Calculated properties

Q: What does r2SCAN give for tetragonal ScVGe in P4/nmm?
A: The nearest neighbours (V–Ge) is 2.60 Å and the nearest neighbours (Sc–Ge) is 2.76 Å.

Task: estimate the r2SCAN result for monoclinic Mg3Cu4Al2 in C2/m.
Answer: nearest neighbours (Cu–Al) 2.45 Å and nearest neighbours (Mg–Cu) 2.88 Å

Task: estimate the r2SCAN result for HgInF6 in P-1.
Answer: nearest neighbours (In–F) 2.00 Å and nearest neighbours (Hg–F) 2.09 Å

Q: What does r2SCAN give for cubic Rb2ZnPdF6 in Fm-3m?
A: The nearest neighbours (Zn–F) is 2.03 Å, the nearest neighbours (Pd–F) is 2.18 Å and the nearest neighbours (Rb–F) is 2.98 Å.

Q: What does r2SCAN give for orthorhombic TaVW6 in Cmmm?
A: The nearest neighbours (V–W) is 2.72 Å, the nearest neighbours (W–W) is 2.72 Å and the nearest neighbours (Ta–W) is 2.74 Å.

Task: estimate the r2SCAN result for Mg8In2Bi in C2/m.
Answer: nearest neighbours (Mg–In) 3.09 Å and nearest neighbours (Mg–Bi) 3.21 Å

Q: What does r2SCAN+U give for Gd7Ti8O26 in P1?
A: The nearest neighbours (Ti–O) is 1.78 Å and the nearest neighbours (Gd–O) is 2.14 Å.

Task: estimate the r2SCAN+rVV10 result for tetragonal AgGa5Se8 in P-42m.
Answer: nearest neighbours (Ga–Se) 2.38 Å and nearest neighbours (Ag–Se) 2.61 Å

Q: What does r2SCAN give for Mo2Pd9Zn in P4/mmm?
A: The nearest neighbours (Mo–Pd) is 2.68 Å, the nearest neighbours (Pd–Pd) is 2.75 Å and the nearest neighbours (Pd–Zn) is 2.75 Å.

Q: What does r2SCAN+rVV10 give for RbAgCdCl4 in P21/m?
A: The nearest neighbours (Cd–Cl) is 2.43 Å, the nearest neighbours (Ag–Cl) is 2.57 Å and the nearest neighbours (Rb–Cl) is 3.26 Å.

Task: estimate the r2SCAN result for La2Pd6As3 in P-62m.
Answer: nearest neighbours (Pd–As) 2.48 Å and nearest neighbours (La–Pd) 3.08 Å

Task: estimate the r2SCAN+rVV10 result for monoclinic C4H6AgF6N2Sb in P21/c.
Answer: nearest neighbours (C–H) 1.09 Å, nearest neighbours (C–N) 1.15 Å, nearest neighbours (Sb–F) 1.89 Å and nearest neighbours (Ag–N) 2.08 Å